Calculated properties

Q: What does DFT (PBEsol) give for Pd3Te2 (space group Cmcm, #63)?
A: The ΔE_f is -0.4 eV/atom.

Q: What does r2SCANh give for Ge15TeO32 (space group C2, #5)?
A: The ΔE_f is -1.7 eV/atom.

In the lab, Nb2O5 (phase not stated) shows a formation enthalpy of -462.96 kcal/mol, or -2.868 eV/atom (298 K).
Q: What does r2SCAN meta-GGA give for Nb2O5 (space group Pnma, #62)?
A: The ΔE_f is -2.8 eV/atom.

Task: estimate the r2SCAN meta-GGA result for CoNi8 (space group I4/mmm, #139).
Answer: ΔE_f 0.0 eV/atom

Task: estimate the r2SCAN meta-GGA result for KLa4AlTiTa4O20 (space group P-1, #2).
Answer: ΔE_f -3.4 eV/atom

Task: estimate the r2SCAN meta-GGA result for RbHfAsS (space group Pmmn, #59).
Answer: ΔE_f -1.3 eV/atom

Q: What does r2SCAN meta-GGA give for FeNi8Cu6 (space group P-3m1, #164)?
A: The ΔE_f is 0.0 eV/atom.

Q: What does r2SCAN+rVV10 give for zircon-type ScAsO4?
A: The ΔE_f is -2.5 eV/atom.

Q: What does r2SCAN meta-GGA give for In2Ti8N9 (space group P-3m1) (no spin)?
A: The ΔE_f is -1.6 eV/atom.

Q: What does r2SCAN meta-GGA give for Sr10As2Se7 (space group P21/c, #14)?
A: The ΔE_f is -2.1 eV/atom.

Q: What does r2SCAN+rVV10 give for Lu4Pd3 (space group I4/mmm)?
A: The ΔE_f is -0.8 eV/atom.

Q: What does r2SCAN+D4 give for BiCu2SbS4 (space group Cm, #8)?
A: The ΔE_f is -0.3 eV/atom.

Q: What does r2SCAN+rVV10 give for K2CuAlAs2 (space group Ibam, #72)?
A: The ΔE_f is -0.5 eV/atom.

Task: estimate the r2SCAN meta-GGA result for tetragonal spinel CuMn2O4.
Answer: ΔE_f -1.7 eV/atom

Task: estimate the r2SCAN meta-GGA result for Nd7Ni6In2Sn (space group Amm2).
Answer: ΔE_f -0.4 eV/atom

Task: estimate the r2SCAN meta-GGA result for Pb8Cd(BO3)6 (space group R-3).
Answer: ΔE_f -1.9 eV/atom

Q: What does DFT (PBEsol) give for Ir4BeB2P (space group I4/mcm, #140)?
A: The ΔE_f is -0.2 eV/atom.

Q: What does r2SCAN meta-GGA give for Tl2Ta3HS6 (space group P63/mcm, #193)?
A: The ΔE_f is -1.0 eV/atom.

Q: What does r2SCAN meta-GGA give for Sc2Ga4O9 (space group P63cm)?
A: The ΔE_f is -2.6 eV/atom.

Q: What does r2SCAN+rVV10 give for Ti13Se8S18 (space group P-3, #147)?
A: The ΔE_f is -1.4 eV/atom.

Q: What does r2SCAN meta-GGA give for KBa3Ge2Ta2O12 (space group Pn-3m)?
A: The ΔE_f is -2.7 eV/atom.

Task: estimate the r2SCAN meta-GGA result for Ba4Ga8Ge15 (space group I-42m, #121).
Answer: ΔE_f -0.4 eV/atom

Q: What does r2SCAN+rVV10 give for ordered AgGa0.75Al0.25Te2 (space group P-4, #81)?
A: The ΔE_f is -0.3 eV/atom.

In the lab, MgTe (wurtzite, P63mc) shows a formation enthalpy of -209.2 kJ/mol (298 K).
Task: estimate the r2SCAN meta-GGA result for MgTe (space group P42/mnm, #136).
Answer: ΔE_f -1.0 eV/atom

Task: estimate the r2SCAN meta-GGA result for ScBS3 (space group Pnma, #62).
Answer: ΔE_f -1.2 eV/atom

Q: What does r2SCAN meta-GGA give for MoSi2P4 (space group R3m, #160)?
A: The ΔE_f is -0.3 eV/atom.

Q: What does r2SCAN meta-GGA give for KIn6As5Te2 (space group P-4m2, #115)?
A: The ΔE_f is -0.5 eV/atom.

Task: estimate the r2SCAN meta-GGA result for Na2SrGeSb2(PO4)6 (space group C2/m, #12).
Answer: ΔE_f -2.3 eV/atom

Task: estimate the r2SCAN+U result for FeGa(AsO4)2 (space group P3221).
Answer: ΔE_f -1.6 eV/atom

Task: estimate the r2SCAN meta-GGA result for W16Mo15Ga (space group Immm, #71).
Answer: ΔE_f 0.0 eV/atom

Task: estimate the r2SCAN meta-GGA result for NaNbTeO6 (space group R3, #146).
Answer: ΔE_f -2.0 eV/atom

Q: What does r2SCAN+U give for MgAl2TiO6 (space group R3, #146)?
A: The ΔE_f is -3.3 eV/atom.